DFT results

Mo3S5Se, nanosheet by DFT-PBE → mean in-plane Young's modulus of the sheet 120.0 N/m
ScSbTe3, sheet by MACE-MPA-0+D3(BJ) (machine-learned potential) → mean in-plane Young's modulus of the sheet 57.63 N/m